1. a-InGaZnO4 (low density, 4.75 g/cc), H atom (of a hydroxyl; nearest O at 0.977 and 1.75 Å; its O has Zn at 1.91 Å (which has 4 O), In at 2.26 Å (4 O)) at interstitial H (charge -1; as a hydroxyl; nearest metals Zn at 2.3 Å, Ga at 2.3 Å, In at 2.6 Å, In at 2.8 Å and In at 2.8 Å): DFT-r2SCAN (remark: such values missed their lab check, which had only other elements; a learned potential made the glass; it may ionize in a larger cell; metals trap two of the electrons, and in HSE06 such forms are almost never as stable as charge +1; includes a lasting rearrangement of the glass) quadrupole coupling C_Q of ²H 0.248 MHz, field-gradient asymmetry η 0.03